DFT results

VASP (PBEsol) gives TaC (B1) with C richness of 0.26 a mean surface energy of 1.86 J/m², a share of the leading facets of 97.7 % and a mean surface stress of 5.25 N/m. Our DFT code (PBE, five facets) gives ScRh (B2) with Rh richness of 1 a mean surface energy of 1.71 J/m², a share of the leading facets of 47.7 % and a mean surface stress of 1.69 N/m. Our DFT code (PBE, five facets) gives TaMo (B2) at Mo richness 0.28 a mean surface energy of 2.76 J/m², a spread of the work function of 471 meV and a mean surface stress of 1.10 N/m. VASP (PBEsol) predicts that RuAl (B2) at Al richness 0.95 has a mean surface energy of 1.52 J/m², a share of {100} facets of 91.4 %, a spread of the work function of 12 meV and a mean surface stress of -1.66 N/m. VASP (PBEsol) predicts that HfRu (B2) at Ru richness 0.2 has a mean surface energy of 2.27 J/m², a share of {100} facets of 25.0 %, a spread of the work function of 475 meV and a mean surface stress of 2.58 N/m. PBE gives fcc Al a mean surface energy of 0.894 J/m². VASP (PBEsol) predicts that L1_2 Co3Ta at Ta richness 1 has a mean surface energy of 2.91 J/m², a spread of the work function of 468 meV and a mean surface stress of 2.28 N/m. Our DFT code (PBE, five facets) gives L1_2 Ir3Nb at Nb richness 0.2 a mean surface energy of 2.74 J/m², a spread of the work function of 178 meV and a mean surface stress of 2.60 N/m. PBE predicts that TiRu (B2) with Ru richness of 1 has a mean surface energy of 2.63 J/m², a spread of the work function of 311 meV and a mean surface stress of 2.05 N/m. VASP (PBEsol) predicts that ZrC (B1) with C richness of 0.3 has a mean surface energy of 1.92 J/m², a share of {100} facets of 78.9 %, a spread of the work function of 149 meV and a mean surface stress of 2.34 N/m. VASP (PBEsol) gives bcc Ta a mean surface energy of 2.66 J/m², a spread of the work function of 435 meV and a mean surface stress of 2.25 N/m.